According to DFT (PBE), EuAsO4 (space group I41/amd) has a bulk modulus of 99 GPa. According to HSE06 hybrid DFT, LiFe2OsO6 (space group R3) has a volume of 10.3 Å³ per atom.